Task: estimate the DFT (PBEsol) result for Mg4SnGeSi2O12 in P1 (remark: doubtful: the cell and its end members may not have kept one structure).
Answer: ΔE_mix vs. Cc Mg₂GeSiO₆ and Cc Mg₂SnSiO₆ 12.87 meV/atom